DFT results

[TASK on r2SCAN+rVV10 geometries] γ-InSe (R3m) doped with Sn on 2% of the In sites (3.4×10²⁰ cm⁻³), bulk layered crystal, periodic array of neutral dopants, site beside 3 Se and 1 In (in its layer's upper half, along z), at the undoped r2SCAN+rVV10 lattice, site symmetry m, no spin-orbit coupling (remark: not checked against measurements; another form is close in energy, and other methods may prefer it): share of the conduction band edge on Sn = 5.4 %, spin splitting of the conduction band edge (minority minus majority) = -0.210 eV